DFT results

Task: estimate the r²SCAN result for the Hf-Re compound HfRe [Pm-3m] (remark: with spin-orbit coupling).
Answer: E_compound − E_competing phases 33 meV per atom